[HSE] Si3N4 on polar Al0.25Ga0.75N surfaces, N atom (bonded to 2 Al at 1.88 to 1.97 Å, 1 Si at 1.93 Å and 1 Ga at 2.12 Å; 3.3 Å from the defect's centre; 0.4 Å into the Al0.25Ga0.75N from the interface at the N face (000-1) of Al0.25Ga0.75N) at an N vacancy (charge +1; 3.3 Å into the Al0.25Ga0.75N from the interface at the N face (000-1) of Al0.25Ga0.75N) in a stack (remark: one small model of the interface): ground-state intrinsic atomic orbital (IAO) charge on the nitrogen atom = -0.97 e
[HSE] a-HfO2-coated a-In2O3, added N atom (bonded to 2 In at 2.08 to 2.11 Å and 2 Hf at 2.12 to 2.20 Å; 0.3 Å into the amorphous In2O3 from the interface) at an O vacancy with 2 N in place of 2 O beside it (charge +2; 0.6 Å into the amorphous In2O3 from the interface) in a stack (remark: one small model of the interface; includes a wider rearrangement of the stack): ground-state intrinsic atomic orbital (IAO) charge on the nitrogen atom = -0.94 e
[HSE] pseudomorphic Al0.25Ga0.75N on GaN(0001), N atom (bonded to 1 H at 1.00 Å and 3 Ga at 1.95 to 1.96 Å; bonded to the added H; 3.8 Å into the GaN from the interface at the N face (000-1) of GaN) at interstitial H (charge +1; 2.8 Å into the GaN from the interface at the N face (000-1) of GaN) in a stack (remark: one small model of the interface; the alloy is an ordered stand-in): ground-state intrinsic atomic orbital (IAO) charge on the nitrogen atom = -0.79 e